Calculated properties

reaction Ru(tmm)(CO)3* → Ru(CO)3* + tmm* on Al/Ru-terminated RuAl(110), tmm: trimethylenemethane | RPBE//rev-vdW-DF2 (remark: a pose with a barely broken bond is lower; DFT didn't follow the whole path) | E<sub>TS</sub> − E<sub>IS</sub>, with the adsorbed reactant as initial state: 0.34 eV
surface reaction acac* → CH<sub>3</sub>CCHC(CH<sub>3</sub>)O* + O* on Ni<sub>2</sub>Al<sub>3</sub>(10-11), Al termination, acac: acetylacetonate | r2SCAN+rVV10//rev-vdW-DF2 (remark: the same calculation in rev-vdW-DF2 missed its lab check) | E<sub>TS</sub> − E<sub>IS</sub>, with the adsorbed reactant as initial state: 0.32 eV
reaction Ir(CH2CH)(acac)* → Ir(acac)* + CH2CH* on Ir(100), acac: acetylacetonate | optB88-vdW//rev-vdW-DF2 (remark: the same calculation in rev-vdW-DF2 missed its lab check) | E<sub>TS</sub> − E<sub>IS</sub>, with the adsorbed reactant as initial state: 0.69 eV
Ru(CO)<sub>4</sub>* → Ru(CO)<sub>3</sub>* + CO* on Ru(0001) precovered with 9.8 H atoms/nm², 1.02 nm² cell | optB88-vdW//rev-vdW-DF2 (remark: the same calculation in rev-vdW-DF2 missed its lab check on clean surfaces' barriers; a ligand is bound by another atom than usual; it may split as it lands) | E<sub>TS</sub> − E<sub>IS</sub>, with the adsorbed reactant as initial state: 0.15 eV